DFT results

At the ωB97X-D3(BJ) level, gaseous SiFCl2Br⁻ (doublet, anion of: bromodichlorofluorosilane) shows a θ_Br-Si-F of 94 deg, a Cl–Si–Cl interatomic angle of 100 deg, a minimum Cl-Si-F angle of 96 deg and a widest angle at silicon between Si–Cl and Si–F bonds of 103 deg.